Mg2ZrN2 (space group P-3m1), -3% uniaxial strain along [0001] / HSE06 / volume: 13.3 Å³ per atom
MgAl₄ (space group I4/m, tetragonal) / PBEsol / volume: 17.2 Å³ per atom
Mg₃Ga (space group Pm3̄m, cubic) / MS1 / volume: 20.6 Å³ per atom
Ti₃Pt₄ (space group I4/mmm, tetragonal), [100] axis strained uniaxially by -0.8% / PET-MAD-S 1.6 (machine-learned potential) / volume: 16.0 Å³ per atom
LaSc2InN4 (space group P4/mmm) / PET-MAD-S 1.6 (machine-learned potential) / volume: 13.7 Å³ per atom
W₃Ta (space group R3̄m, rhombohedral) / EAM (force field) / volume: 16.3 Å³ per atom
PdAuAgIn (space group I4̄m2, tetragonal), under biaxial strain of -2.4% in the (100) plane / HSE06 / volume: 17.3 Å³ per atom
YAgGe (space group P63mc) / PET-OMAD-S (machine-learned potential) / volume: 20.3 Å³ per atom